Calculated properties

Compound  Symmetry  Case  Functional  Remark  Result  measured
PbCaF4  P4/mmm  -  SCAN+rVV10  -  m_h* (harmonic average over directions) 2.309 m_0  -
Rb2AgBi  Cmcm  -  PET-OMat-S (machine-learned potential)  -  V/N 41.7 Å³ per atom  -
CsTaOBrCl3  P1  -  DFT-r2SCAN  without LO-TO splitting  maximum zone-center phonon frequency (no LO-TO splitting) 632 cm^-1  -
Zr2TiAu  P4/mmm  -  DFT-PBEsol  -  elastic modulus C13 119.8 GPa; elastic modulus C33 151.6 GPa; elastic modulus C44 76.88 GPa; intraband plasma frequency ω_p (isotropic average) 3.396 eV; Drude plasma frequency for light polarized in the basal plane 3.769 eV; ω_p ∥ c 2.489 eV  -
BeCd4Se2Te3  Cm  -  SevenNet-l3i5 (machine-learned potential)  -  bulk modulus B 40 GPa  -
Ni3Ge  P6_3/mmc  -2.4% uniaxial strain along [1-100]  PET-OMat-S (machine-learned potential)  -  V/N 11.3 Å³ per atom  -
ordered W0.5Mo0.5Si2  P4/mmm  -  DFT-PBEsol  -  V/N 13.3 Å³ per atom  -
InBPAs  P3m1  -  DFT (LDA)  -  computed band gap E_g 0.00 eV  -
Mo2GaC MAX phase  P6_3/mmc  +2% uniaxial strain along [1-100], other dimensions held  DFT-HSE06  -  computed band gap E_g 0.00 eV  unstrained Mo2GaC (MAX phase, P63/mmc): band gap 0 eV (a metal, no gap)
Cd2Mg3ZnTe6  P1  -  DFT-PBEsol  -  mean electronic dielectric constant ε_∞ 7.023; isotropically averaged refractive index n(λ → ∞) 2.650  -
GaAlNP  R3m  -  DFT-PBEsol  -  bulk modulus B 115 GPa  -
Bi2SO6  Ccce  -  DFT-HSE06  -  computed band gap E_g 3.74 eV  -
ferroelectric orthorhombic HfO2  -  -  DFT-HSE06  -  computed band gap E_g 6.08 eV  HfO2 (phase not stated): band gap 6.0 eV
CaMoSe4  I41/a  -  evGW@r2SCAN  -  computed direct gap E_g,dir 1.314 eV  -
CsCl2  C2/m  on the lattice of CsBr2  DFT-HSE06  -  computed direct gap E_g,dir 4.242 eV  -
Rh2Zr3Cd  Fmmm  -  DFT-HSE06  -  bulk modulus B 123 GPa  -